DFT results

crystal, system, theory, remark, vibrational frequency in the harmonic approximation [cm-1]
β-Si3N4(10-10) with 4.5 NH2 and 4.5 NH per nm², "gain peak (mostly the N-H stretch of NH bonded to two Si; the lower in wavenumber of 2 such) in the infrared difference spectrum (after less before, reacting groups only, field normal to the surface, 20 cm-1 line width) of the step N-H* + Hf(NMe2)4 → N-Hf(NMe2)3* + HNMe2, 1.3 nm² cell", r2SCAN+rVV10, such values missed their lab check in r2SCAN+rVV10; the product may have lower forms, 3538